Simulation summary

## amorphous oxide with a metal composition of In:Ga:Zn = 5:1:3, O atom (neighbours Zn at 2.02 Å (which has 4 O), Zn at 2.06 Å (4 O), In at 2.20 Å (6 O)), quenched structure 3, no defects, broadening of 1 eV, energy axis shifted so the ZnO peak matches experiment
LAK with a full core hole on r2SCAN geometries results
remark: such values missed their lab check; a learned potential made the glass
X-ray absorption onset E_onset at the O K edge (0.25 Mb criterion): 530.78 eV
O K-edge XAS centroid (528–548 eV): 538.21 eV
energy position of peak 1 of 3 in the O K-edge X-ray absorption near-edge structure: 533.0 eV
energy of the 2nd of 3 maxima in the oxygen K-edge X-ray absorption spectrum: 536.6 eV
O K-edge XAS peak energy E_peak (3rd of 3): 541.1 eV

## amorphous oxide with a metal composition of In:Ga:Zn = 4:1:1, O atom (neighbours In at 2.10 Å (which has 6 O), In at 2.11 Å (5 O), Zn at 2.14 Å (4 O), In at 2.18 Å (4 O); 2.7 Å from the defect) at an O vacancy (charge 0; the missing O was bonded to 3 In and 1 Zn; nearest metals Zn at 1.9 Å, In at 2.0 Å, In at 2.1 Å, In at 2.3 Å and In at 3.7 Å), broadened by 1 eV, energy scale aligned to the experimental peak of ZnO
LAK with a full core hole on r2SCAN geometries results
remark: such values missed their lab check; a learned potential made the glass; it may ionize in a larger cell
X-ray absorption onset E_onset at the O K edge (0.25 Mb criterion): 530.55 eV
O K-edge XAS centroid (528–548 eV): 538.23 eV
energy position of peak 1 of 4 in the O K-edge X-ray absorption near-edge structure: 533.0 eV
energy of the 2nd of 4 maxima in the oxygen K-edge X-ray absorption spectrum: 538.0 eV
O K-edge XAS peak energy E_peak (3rd of 4): 540.2 eV
oxygen K-edge absorption peak energy (4th of 4 peaks): 543.4 eV

## amorphous oxide with a metal composition of In:Ga:Zn = 5:1:6, O atom (neighbours Ga at 1.85 Å (which has 4 O), Zn at 1.94 Å (4 O), Zn at 1.99 Å (5 O)), quenched structure 2, no defects, broadening of 1 eV, energy axis shifted so the ZnO peak matches experiment
r2SCAN with half a core hole results
remark: such values missed their lab check; a learned potential made the glass
X-ray absorption onset E_onset at the O K edge (0.25 Mb criterion): 532.32 eV
O K-edge XAS centroid (528–548 eV): 538.62 eV
energy position of peak 1 of 2 in the O K-edge X-ray absorption near-edge structure: 535.0 eV
energy of the 2nd of 2 maxima in the oxygen K-edge X-ray absorption spectrum: 539.1 eV

## amorphous oxide with a metal composition of In:Ga:Zn = 3:1:1, O atom (neighbours Ga at 1.81 Å (which has 4 O), In at 2.08 Å (6 O), In at 2.17 Å (5 O)), quenched structure 4, no defects, broadening of 1 eV, energy axis shifted so the ZnO peak matches experiment
LAK with a full core hole on r2SCAN geometries results
remark: such values missed their lab check; a learned potential made the glass
X-ray absorption onset E_onset at the O K edge (0.25 Mb criterion): 531.54 eV
O K-edge XAS centroid (528–548 eV): 538.50 eV
energy position of peak 1 of 4 in the O K-edge X-ray absorption near-edge structure: 532.9 eV
energy of the 2nd of 4 maxima in the oxygen K-edge X-ray absorption spectrum: 537.7 eV
O K-edge XAS peak energy E_peak (3rd of 4): 539.7 eV
oxygen K-edge absorption peak energy (4th of 4 peaks): 542.0 eV

## glassy In2O3, mean spectrum of 8 random O atoms, quenched structure 4, no defects, broadening of 1 eV, energy axis shifted so the ZnO peak matches experiment
r2SCAN with half a core hole results
remark: such values missed their lab check; a learned potential made the glass
X-ray absorption onset E_onset at the O K edge (0.25 Mb criterion): 531.48 eV
O K-edge XAS centroid (528–548 eV): 538.38 eV
energy position of peak 1 of 2 in the O K-edge X-ray absorption near-edge structure: 533.7 eV
energy of the 2nd of 2 maxima in the oxygen K-edge X-ray absorption spectrum: 538.1 eV

## amorphous oxide with a metal composition of In:Ga:Zn = 2:1:2, O atom (neighbours Ga at 1.87 Å (which has 4 O), Ga at 1.97 Å (4 O), Zn at 2.05 Å (6 O), Zn at 2.06 Å (4 O)), quenched structure 3, no defects, broadening of 1 eV, energy axis shifted so the ZnO peak matches experiment
r2SCAN with half a core hole results
remark: such values missed their lab check; a learned potential made the glass
X-ray absorption onset E_onset at the O K edge (0.25 Mb criterion): 533.51 eV
O K-edge XAS centroid (528–548 eV): 539.08 eV
energy position of peak 1 of 3 in the O K-edge X-ray absorption near-edge structure: 535.8 eV
energy of the 2nd of 3 maxima in the oxygen K-edge X-ray absorption spectrum: 538.7 eV
O K-edge XAS peak energy E_peak (3rd of 3): 545.8 eV

## glassy InGaZnO4, O atom (of a hydroxyl; neighbours Zn at 1.99 Å (which has 4 O), Zn at 2.04 Å (6 O), In at 2.15 Å (6 O); H at 1.007 Å; 1.01 Å from the defect) at interstitial H (charge +1; as a hydroxyl; nearest metals Zn at 2.3 Å, Zn at 2.3 Å, Zn at 2.6 Å, Zn at 2.6 Å and In at 2.8 Å), broadened by 1 eV, energy scale aligned to the experimental peak of ZnO
r2SCAN with a full core hole results
remark: such values missed their lab check; a learned potential made the glass
X-ray absorption onset E_onset at the O K edge (0.25 Mb criterion): 533.40 eV
O K-edge XAS centroid (528–548 eV): 540.09 eV
energy position of peak 1 of 5 in the O K-edge X-ray absorption near-edge structure: 535.3 eV
energy of the 2nd of 5 maxima in the oxygen K-edge X-ray absorption spectrum: 537.5 eV
O K-edge XAS peak energy E_peak (3rd of 5): 539.5 eV
oxygen K-edge absorption peak energy (4th of 5 peaks): 540.9 eV

## a-In-Ga-O (cation ratio In:Ga = 1:1), O atom (neighbours Ga at 1.88 Å (which has 4 O), Ga at 1.93 Å (5 O), Ga at 1.98 Å (5 O)), quenched structure 2, no defects, broadening of 1 eV, energy axis shifted so the ZnO peak matches experiment
r2SCAN with half a core hole results
remark: such values missed their lab check; a learned potential made the glass
X-ray absorption onset E_onset at the O K edge (0.25 Mb criterion): 532.76 eV
O K-edge XAS centroid (528–548 eV): 539.15 eV
O K-edge NEXAFS peak energy (sole peak): 538.0 eV

## a-In-Zn-O (cation ratio In:Zn = 1:1), O atom (neighbours Zn at 2.04 Å (which has 5 O), In at 2.06 Å (5 O), In at 2.09 Å (5 O), Zn at 2.10 Å (5 O)), quenched structure 4, no defects, broadening of 1 eV, energy axis shifted so the ZnO peak matches experiment
r2SCAN with a full core hole results
remark: such values missed their lab check; a learned potential made the glass
X-ray absorption onset E_onset at the O K edge (0.25 Mb criterion): 531.75 eV
O K-edge XAS centroid (528–548 eV): 538.49 eV
energy position of peak 1 of 3 in the O K-edge X-ray absorption near-edge structure: 535.4 eV
energy of the 2nd of 3 maxima in the oxygen K-edge X-ray absorption spectrum: 538.8 eV
O K-edge XAS peak energy E_peak (3rd of 3): 541.8 eV

## glassy Ga2O3, O atom (neighbours Ga at 1.87 Å (which has 5 O), Ga at 1.89 Å (5 O), Ga at 1.89 Å (4 O); 2.71 Å from the defect) at an O vacancy (charge +2; the missing O was bonded to 3 Ga; nearest metals Ga at 1.9 Å, Ga at 2.1 Å, Ga at 2.3 Å, Ga at 3.0 Å and Ga at 3.1 Å), broadened by 1 eV, energy scale aligned to the experimental peak of ZnO
r2SCAN with a full core hole results
remark: such values missed their lab check; a learned potential made the glass; includes a lasting rearrangement of the glass
X-ray absorption onset E_onset at the O K edge (0.25 Mb criterion): 532.93 eV
O K-edge XAS centroid (528–548 eV): 539.14 eV
energy position of peak 1 of 3 in the O K-edge X-ray absorption near-edge structure: 534.9 eV
energy of the 2nd of 3 maxima in the oxygen K-edge X-ray absorption spectrum: 537.5 eV
O K-edge XAS peak energy E_peak (3rd of 3): 540.9 eV

## amorphous oxide with a metal composition of In:Ga:Zn = 1:1:2, O atom (neighbours Zn at 1.93 Å (which has 4 O), Zn at 2.01 Å (4 O), Zn at 2.03 Å (4 O), In at 2.11 Å (5 O)), quenched structure 2, no defects, broadening of 1 eV, energy axis shifted so the ZnO peak matches experiment
r2SCAN with half a core hole results
remark: such values missed their lab check; a learned potential made the glass
X-ray absorption onset E_onset at the O K edge (0.25 Mb criterion): 532.12 eV
O K-edge XAS centroid (528–548 eV): 538.78 eV
energy position of peak 1 of 3 in the O K-edge X-ray absorption near-edge structure: 535.2 eV
energy of the 2nd of 3 maxima in the oxygen K-edge X-ray absorption spectrum: 537.6 eV
O K-edge XAS peak energy E_peak (3rd of 3): 544.7 eV

## amorphous oxide with a metal composition of In:Ga:Zn = 1:3:6, O atom (neighbours Ga at 1.83 Å (which has 4 O), Zn at 2.05 Å (4 O), Zn at 2.20 Å (4 O), In at 2.24 Å (5 O); 3.28 Å from the defect) at an O vacancy (charge +2; the missing O was bonded to 1 Ga and 3 Zn; nearest metals Zn at 2.1 Å, Zn at 2.4 Å, Ga at 2.5 Å, Ga at 2.9 Å and Zn at 3.2 Å), broadened by 1 eV, energy scale aligned to the experimental peak of ZnO
r2SCAN with a full core hole results
remark: such values missed their lab check; a learned potential made the glass; the structure isn't a minimum in HSE06; includes a lasting rearrangement of the glass
X-ray absorption onset E_onset at the O K edge (0.25 Mb criterion): 532.09 eV
O K-edge XAS centroid (528–548 eV): 538.31 eV
energy position of peak 1 of 2 in the O K-edge X-ray absorption near-edge structure: 533.6 eV
energy of the 2nd of 2 maxima in the oxygen K-edge X-ray absorption spectrum: 536.5 eV

## amorphous oxide with a metal composition of In:Ga:Zn = 4:2:3, random O atom, pristine
LAK with a full core hole on r2SCAN geometries results
remark: such values missed their lab check; a learned potential made the glass
mean E_onset at the O K edge (3 sites bonded to 3 In + 1 Zn, threshold 0.25 Mb, broadening 1 eV, calibrated to expt. ZnO peak): 531.53 eV
mean E_onset at the O K edge (4 sites bonded to 1 In + 2 Ga, threshold 0.25 Mb, broadening 1 eV, calibrated to expt. ZnO peak): 532.31 eV
O K-edge XAS leading-edge position at a cross section of 0.25 Mb, averaged across the 6 absorbing atoms each bonded to 1 In, 1 Ga and 1 Zn, with 1 eV broadening and energies calibrated to the measured ZnO peak: 531.73 eV
32-site mean of the normalised first moment M1/M0 of the O K-edge XAS (528–548 eV integration window, 1 eV broadening, calibrated against the measured ZnO peak): 538.49 eV
lowest O K-edge XAS centroid among 32 sites (528–548 eV window, 1 eV broadening, aligned to the experimental peak of ZnO): 538.03 eV
normalized first moment of the O K-edge XAS over 528–548 eV (1 eV broadening, energy axis aligned to the experimental ZnO peak, highest of 32 sites): 538.98 eV

## a-In-Ga-O (cation ratio In:Ga = 3:1), O atom (neighbours Ga at 1.82 Å (which has 4 O), In at 2.08 Å (5 O), In at 2.13 Å (5 O); 2.39 Å from the defect) at an O vacancy (charge +2; the missing O was bonded to 4 In; nearest metals In at 2.4 Å, In at 2.5 Å, In at 2.6 Å, In at 3.1 Å and In at 3.2 Å), broadened by 1 eV, energy scale aligned to the experimental peak of ZnO
r2SCAN with half a core hole results
remark: such values missed their lab check; a learned potential made the glass; includes a lasting rearrangement of the glass
X-ray absorption onset E_onset at the O K edge (0.25 Mb criterion): 531.86 eV
O K-edge XAS centroid (528–548 eV): 538.78 eV
energy position of peak 1 of 3 in the O K-edge X-ray absorption near-edge structure: 535.3 eV
energy of the 2nd of 3 maxima in the oxygen K-edge X-ray absorption spectrum: 539.0 eV
O K-edge XAS peak energy E_peak (3rd of 3): 543.1 eV

## amorphous oxide with a metal composition of In:Ga:Zn = 2:2:1, O atom (neighbours Ga at 1.92 Å (which has 5 O), Zn at 2.03 Å (5 O), In at 2.14 Å (6 O), In at 2.28 Å (6 O)), quenched structure 1, no defects, broadening of 1 eV, energy axis shifted so the ZnO peak matches experiment
r2SCAN with half a core hole results
remark: such values missed their lab check; a learned potential made the glass
X-ray absorption onset E_onset at the O K edge (0.25 Mb criterion): 531.05 eV
O K-edge XAS centroid (528–548 eV): 539.21 eV
energy position of peak 1 of 3 in the O K-edge X-ray absorption near-edge structure: 534.5 eV
energy of the 2nd of 3 maxima in the oxygen K-edge X-ray absorption spectrum: 538.8 eV
O K-edge XAS peak energy E_peak (3rd of 3): 541.7 eV

## amorphous oxide with a metal composition of In:Ga:Zn = 10:1:1, O atom (neighbours In at 2.12 Å (which has 6 O), In at 2.19 Å (6 O), In at 2.20 Å (6 O)), quenched structure 1, no defects, broadening of 1 eV, energy axis shifted so the ZnO peak matches experiment
r2SCAN with a full core hole results
remark: such values missed their lab check; a learned potential made the glass
X-ray absorption onset E_onset at the O K edge (0.25 Mb criterion): 531.15 eV
O K-edge XAS centroid (528–548 eV): 538.19 eV
energy position of peak 1 of 3 in the O K-edge X-ray absorption near-edge structure: 533.2 eV
energy of the 2nd of 3 maxima in the oxygen K-edge X-ray absorption spectrum: 536.9 eV
O K-edge XAS peak energy E_peak (3rd of 3): 540.3 eV